DFT results

* Tl4IrO4 [#12]: hybrid DFT (HSE06) (remark: doubtful) calculated electronic band gap 0.76 eV